Simulation summary

crystal; system; method; remark; bond-averaged H-O ICOHP for added H atoms with O coordination number 1 [eV]; avg. H-O bond order from ICOBI, added H on 1 O
(111)-oriented bixbyite-phase Y2O3 with HBr adsorbed on its previously bare surface at an areal density of 3.1 nm⁻²; 1.94 nm² cell; r2SCAN+rVV10; "a rebuilt layer, which a real surface needn't reach; from a provisional projection"; -9.33; 0.81
rearranged, initially bare monoclinic ZrO2(001) surface at an adsorbed HCl coverage of 0.9 nm⁻²; 1.07 nm² cell; r2SCAN+rVV10; from a provisional projection; -9.31; 0.79
restructured fluorinated hexagonal La2O3(0001) bearing F, with 0.8 HF nm⁻² adsorbed; 1.20 nm² cell; r2SCAN+rVV10; "a rebuilt layer, which a real surface needn't reach; from a provisional projection"; -9.42; 0.84
a rearranged form of hydroxylated tetragonal SrTiO3(001), SrO-ended, with OH that bridge two Sr and lattice OH, after adsorbing 6.6 HCl per nm²; 1.21 nm² cell; r2SCAN+rVV10; "a rebuilt layer, which a real surface needn't reach; from a provisional projection"; -9.24; 0.76
initially bare a-InGaZnO4 with 3.4 HCl adsorbed per nm²; 1.16 nm² cell; r2SCAN+rVV10; "a rebuilt layer, which a real surface needn't reach; from a provisional projection; one patch of a glass that a learned potential made"; -9.27; 0.78